Task: estimate the DFT-PBEsol result for MgZn2Be3As3H3 (space group R3) (remark: doubtful: the cell and its end members may not have kept one structure).
Answer: mixing energy relative to MgBeAsH and ZnBeAsH in the P3m1 structure 4.594 meV/atom

Task: estimate the DFT-HSE06 result for Mg₂ZnBe₃As₃H₃ (space group R3) (remark: doubtful: the cell and its end members may not have kept one structure).
Answer: mixing energy relative to MgBeAsH and ZnBeAsH in the P3m1 structure 1.592 meV/atom